Simulation summary

Compound, Symmetry, Case, Method, Result
Ce5Ti2O12, C2/m, "temperature: 300, mass of: Ti, mass: 140.0", "Boltzmann equation in r2SCAN, with Ti's mass set to 140", "mean width of the phonons, as a share of their frequency, at 300 K by the Boltzmann equation in r2SCAN, with one element's mass changed 3.46 %; share of the lattice thermal conductivity that is tunnelling between modes at 300 K by the Boltzmann equation in r2SCAN, with one element's mass changed 13.62 %; share of the heat-carrying phonons' scattering that is by four-phonon collisions at 300 K by the Boltzmann equation in r2SCAN, with one element's mass changed 15.7 %; free path beyond which half of the heat is carried at 300 K by the Boltzmann equation in r2SCAN, with one element's mass changed 26.9 nm"
Ca4Al6O12Te, I-43m, "temperature: 300, mass of: Te, mass: 32.0", "Boltzmann equation in r2SCAN, with Te's mass set to 32", "mean width of the phonons, as a share of their frequency, at 300 K by the Boltzmann equation in r2SCAN, with one element's mass changed 2.90 %; share of the lattice thermal conductivity that is tunnelling between modes at 300 K by the Boltzmann equation in r2SCAN, with one element's mass changed 19.00 %; share of the heat-carrying phonons' scattering that is by four-phonon collisions at 300 K by the Boltzmann equation in r2SCAN, with one element's mass changed 17.0 %; free path beyond which half of the heat is carried at 300 K by the Boltzmann equation in r2SCAN, with one element's mass changed 7.8 nm"
SrSn2P2, R-3m, "temperature: 300, mass of: P, mass: 75.0", "Boltzmann equation in r2SCAN, with P's mass set to 75", "mean width of the phonons, as a share of their frequency, at 300 K by the Boltzmann equation in r2SCAN, with one element's mass changed 1.14 %; share of the lattice thermal conductivity that is tunnelling between modes at 300 K by the Boltzmann equation in r2SCAN, with one element's mass changed 3.02 %; share of the heat-carrying phonons' scattering that is by four-phonon collisions at 300 K by the Boltzmann equation in r2SCAN, with one element's mass changed 7.7 %; free path beyond which half of the heat is carried at 300 K by the Boltzmann equation in r2SCAN, with one element's mass changed 19.2 nm"
B4 Ce1 Os4, "P4₂/n, tetragonal", "temperature: 300, mass of: B, mass: 190.0", "Boltzmann equation in r2SCAN, with B's mass set to 190", "mean width of the phonons, as a share of their frequency, at 300 K by the Boltzmann equation in r2SCAN, with one element's mass changed 0.86 %; share of the lattice thermal conductivity that is tunnelling between modes at 300 K by the Boltzmann equation in r2SCAN, with one element's mass changed 3.97 %; share of the heat-carrying phonons' scattering that is by four-phonon collisions at 300 K by the Boltzmann equation in r2SCAN, with one element's mass changed 2.7 %; free path beyond which half of the heat is carried at 300 K by the Boltzmann equation in r2SCAN, with one element's mass changed 86.1 nm"
Zr3AuS, Cmcm, "temperature: 300, mass of: S, mass: 1.0", "Boltzmann equation in r2SCAN, with S's mass set to 1", "mean width of the phonons, as a share of their frequency, at 300 K by the Boltzmann equation in r2SCAN, with one element's mass changed 2.03 %; share of the lattice thermal conductivity that is tunnelling between modes at 300 K by the Boltzmann equation in r2SCAN, with one element's mass changed 6.23 %; share of the heat-carrying phonons' scattering that is by four-phonon collisions at 300 K by the Boltzmann equation in r2SCAN, with one element's mass changed 6.1 %; free path beyond which half of the heat is carried at 300 K by the Boltzmann equation in r2SCAN, with one element's mass changed 17.6 nm"
perovskite YCrO₃, -, "temperature: 300, mass of: Cr, mass: 27.0", "Boltzmann equation in r2SCAN, with Cr's mass set to 27", "mean width of the phonons, as a share of their frequency, at 300 K by the Boltzmann equation in r2SCAN, with one element's mass changed 1.34 %; share of the lattice thermal conductivity that is tunnelling between modes at 300 K by the Boltzmann equation in r2SCAN, with one element's mass changed 4.64 %; share of the heat-carrying phonons' scattering that is by four-phonon collisions at 300 K by the Boltzmann equation in r2SCAN, with one element's mass changed 5.1 %; free path beyond which half of the heat is carried at 300 K by the Boltzmann equation in r2SCAN, with one element's mass changed 75.4 nm"
Li2EuSiSe4, I-42m, "temperature: 300, mass of: Se, mass: 127.6", "Boltzmann equation in r2SCAN, with Se's mass set to 127.6", "mean width of the phonons, as a share of their frequency, at 300 K by the Boltzmann equation in r2SCAN, with one element's mass changed 2.03 %; share of the lattice thermal conductivity that is tunnelling between modes at 300 K by the Boltzmann equation in r2SCAN, with one element's mass changed 4.18 %; share of the heat-carrying phonons' scattering that is by four-phonon collisions at 300 K by the Boltzmann equation in r2SCAN, with one element's mass changed 12.4 %; free path beyond which half of the heat is carried at 300 K by the Boltzmann equation in r2SCAN, with one element's mass changed 18.4 nm"
RbMg(CO3)F, P-62m, "temperature: 300, mass of: Rb, mass: 23.0", "Boltzmann equation in r2SCAN, with Rb's mass set to 23", "mean width of the phonons, as a share of their frequency, at 300 K by the Boltzmann equation in r2SCAN, with one element's mass changed 28.92 %"
Ba3 Co2 O9, "R3̄c, rhombohedral", "temperature: 300, mass of: Co, mass: 300.0", "Boltzmann equation in r2SCAN, with Co's mass set to 300", "mean width of the phonons, as a share of their frequency, at 300 K by the Boltzmann equation in r2SCAN, with one element's mass changed 2.09 %; share of the lattice thermal conductivity that is tunnelling between modes at 300 K by the Boltzmann equation in r2SCAN, with one element's mass changed 7.95 %; share of the heat-carrying phonons' scattering that is by four-phonon collisions at 300 K by the Boltzmann equation in r2SCAN, with one element's mass changed 6.7 %; free path beyond which half of the heat is carried at 300 K by the Boltzmann equation in r2SCAN, with one element's mass changed 24.2 nm"
P1 Tl1, "F4̄3m, cubic", "temperature: 300, mass of: P, mass: 204.4", "Boltzmann equation in r2SCAN, with P's mass set to 204.4", "mean width of the phonons, as a share of their frequency, at 300 K by the Boltzmann equation in r2SCAN, with one element's mass changed 1.50 %; share of the lattice thermal conductivity that is tunnelling between modes at 300 K by the Boltzmann equation in r2SCAN, with one element's mass changed 1.00 %; share of the heat-carrying phonons' scattering that is by four-phonon collisions at 300 K by the Boltzmann equation in r2SCAN, with one element's mass changed 22.0 %; free path beyond which half of the heat is carried at 300 K by the Boltzmann equation in r2SCAN, with one element's mass changed 199.7 nm"
Ba1 O7 Sr2 Ti2, "I4/mmm, tetragonal", "temperature: 300, mass of: Ba, mass: 87.6", "Boltzmann equation in r2SCAN, with Ba's mass set to 87.6", "mean width of the phonons, as a share of their frequency, at 300 K by the Boltzmann equation in r2SCAN, with one element's mass changed 13.76 %"
Ag1 Cd2 Ga1 Te4, "Cm, monoclinic", "temperature: 300, grain: 20, mass of: Te, mass: 79.0", "Boltzmann equation in r2SCAN+rVV10, with Te's mass set to 79", "mean width of the phonons, as a share of their frequency, at 300 K by the Boltzmann equation in r2SCAN, with one element's mass changed 3.50 %; share of the lattice thermal conductivity that is tunnelling between modes at 300 K by the Boltzmann equation in r2SCAN, with one element's mass changed 6.00 %; share of the heat-carrying phonons' scattering that is by four-phonon collisions at 300 K by the Boltzmann equation in r2SCAN, with one element's mass changed 31.0 %; free path beyond which half of the heat is carried at 300 K by the Boltzmann equation in r2SCAN, with one element's mass changed 34.3 nm"